{"compound": "model SiOCH: methylated a-SiO2, 2.8 Si-CH3 nm⁻², 1.4 OH nm⁻²", "system": "bis(ethylcyclopentadienyl)ruthenium adsorbed on a full inhibitor layer of benzoic acid (bound by PhCOOH + OH* → C7H5O2* + H2O; 0.7 per nm²), 1.45 nm² cell", "method": "transition-state theory on r²SCAN+rVV10", "remark": "not checked against measurements; one patch of a glass that a learned potential made; the slab may have a lower form; with estimated vibrations", "Arrhenius activation energy of molecular desorption (250 °C) [eV]": 0.68, "log10 of the prefactor of molecular desorption in s⁻¹ (250 °C)": 18.2, "log10 of the rate constant of molecular desorption in s⁻¹ (150 °C)": 10.1, "log10 of the rate constant of molecular desorption in s⁻¹ (250 °C)": 11.7, "log10 of the rate constant of molecular desorption in s⁻¹ (350 °C)": 12.7}
{"compound": "a-Si3N4 slab terminated by NH2 (4.3 nm⁻²) and NH (4.3 nm⁻²)", "system": "WF6 adsorbed, 1.16 nm² cell", "method": "transition-state theory on HSE06-D3(BJ)//r²SCAN+rVV10", "remark": "not checked against measurements; one patch of a glass that a learned potential made; the adsorbed molecule has a nearly broken bond; the slab has a lower form", "Arrhenius activation energy of molecular desorption (250 °C) [eV]": 1.13, "log10 of the rate constant of molecular desorption in s⁻¹ (150 °C)": 5.5, "log10 of the rate constant of molecular desorption in s⁻¹ (250 °C)": 8.1, "log10 of the rate constant of molecular desorption in s⁻¹ (350 °C)": 9.8, "log10 of the rate constant of molecular desorption in s⁻¹ (450 °C)": 11.0}
{"compound": "a-Al2O3 with an OH site density of 7.2 sites/nm²", "system": "W(CO)6 adsorbed on a full inhibitor layer of aniline (bound by aniline + OH* → C6H6N* + H2O; 4.5 per nm²), less one molecule per cell,, 1.11 nm² cell", "method": "transition-state theory on optB88-vdW//r²SCAN+rVV10", "remark": "not checked against measurements; one patch of a glass that a learned potential made; the slab has a lower form; with estimated vibrations", "Arrhenius activation energy of molecular desorption (250 °C) [eV]": 0.52, "log10 of the rate constant of molecular desorption in s⁻¹ (150 °C)": 10.4, "log10 of the rate constant of molecular desorption in s⁻¹ (250 °C)": 11.6, "log10 of the rate constant of molecular desorption in s⁻¹ (350 °C)": 12.4}
{"compound": "clean (110) surface of tungsten", "system": "(cyclopentadienyl)tris(dimethylamido)hafnium adsorbed on a full inhibitor layer of benzaldehyde (bound by benzaldehyde → C7H5O* + ½ H2; 2.0 per nm²), less one molecule per cell,, 1.48 nm² cell", "method": "transition-state theory on r²SCAN+rVV10", "remark": "not checked against measurements; with estimated vibrations", "Arrhenius activation energy of molecular desorption (250 °C) [eV]": 2.46, "log10 of the prefactor of molecular desorption in s⁻¹ (250 °C)": 24.0, "log10 of the rate constant of molecular desorption in s⁻¹ (150 °C)": -5.3, "log10 of the rate constant of molecular desorption in s⁻¹ (250 °C)": 0.4, "log10 of the rate constant of molecular desorption in s⁻¹ (350 °C)": 4.1}
{"compound": "a-HfO2 with an OH site density of 6.7 sites/nm²", "system": "(cyclopentadienyl)tris(dimethylamido)hafnium adsorbed on a full inhibitor layer of butyltrihydroxysilane (bound by Si(nBu)(OH)3 + OH* → SiC4H11O3* + H2O; 4.2 per nm²), 1.19 nm² cell", "method": "transition-state theory on r²SCAN+rVV10", "remark": "not checked against measurements; one patch of a glass that a learned potential made; the reference layer relaxed to a lower form; with estimated vibrations", "Arrhenius activation energy of molecular desorption (250 °C) [eV]": 0.68, "log10 of the prefactor of molecular desorption in s⁻¹ (250 °C)": 19.1, "log10 of the rate constant of molecular desorption in s⁻¹ (150 °C)": 11.0, "log10 of the rate constant of molecular desorption in s⁻¹ (250 °C)": 12.6}
{"compound": "clean (110) surface of molybdenum", "system": "dicarbonyl(methylcyclopentadienyl)(nitrosyl)molybdenum adsorbed on a full inhibitor layer of acetylacetone (enol) (bound by Hacac → C5H7O2* + ½ H2; 3.3 per nm²), less one molecule per cell,, 1.54 nm² cell", "method": "transition-state theory on optB88-vdW//r²SCAN+rVV10", "remark": "not checked against measurements; with estimated vibrations", "Arrhenius activation energy of molecular desorption (250 °C) [eV]": 1.04, "log10 of the rate constant of molecular desorption in s⁻¹ (150 °C)": 9.0, "log10 of the rate constant of molecular desorption in s⁻¹ (250 °C)": 11.3, "log10 of the rate constant of molecular desorption in s⁻¹ (350 °C)": 12.9}
{"compound": "bare Ru(0001)", "system": "tricarbonyl(trimethylenemethane)ruthenium adsorbed on a full inhibitor layer of 1,3-dimethylimidazol-2-ylidene (bound by IMe → C5H7N2* + ½ H2; 3.8 per nm²), less one molecule per cell,, 1.57 nm² cell", "method": "transition-state theory on rev-vdW-DF2//r²SCAN+rVV10", "remark": "not checked against measurements; the adsorbed precursor has a lower state, perhaps behind a barrier; with estimated vibrations", "Arrhenius activation energy of molecular desorption (250 °C) [eV]": 0.59, "log10 of the rate constant of molecular desorption in s⁻¹ (150 °C)": 10.5, "log10 of the rate constant of molecular desorption in s⁻¹ (250 °C)": 11.9, "log10 of the rate constant of molecular desorption in s⁻¹ (350 °C)": 12.8}